Calculated properties

formula & functional & result \\
\hline
cubic Ta$_3$Al$_2$C(100) grown on tetragonal MgSb$_2$O$_6$(001) & r²SCAN+rVV10 & shortest interatomic distance across the interface 1.80 Å; potential step due to the interface dipole -1.05 eV \\
hexagonal Ru(10$\bar{1}$0) grown on rhombohedral CdCl$_2$(0001) & r²SCAN+rVV10 & shortest interatomic distance across the interface 2.50 Å; potential step due to the interface dipole -0.114 eV \\
hexagonal Cr$_2$AlC(0001) grown on InSe(0001) [P6$_3$/mmc] & r²SCAN+rVV10 & shortest interatomic distance across the interface 2.31 Å; potential step due to the interface dipole -0.454 eV \\
monoclinic TiS$_3$(001) grown on cubic In$_2$O$_3$(100) & r²SCAN+rVV10 & shortest interatomic distance across the interface 1.58 Å \\